| Crystal | Space group | Functional | Optical reflectivity R at 450 nm [%] | Optical reflectivity R at 550 nm [%] | Optical reflectivity R at 633 nm [%] | Optical reflectivity R at 650 nm [%] |
|---|---|---|---|---|---|---|
| Al1 La3 Mg2 | No. 164 | r2SCAN | 59 | 59 | 58 | 58 |
| VMoRh6 | P-6m2 | r2SCAN | 74 | 73 | 69 | 68 |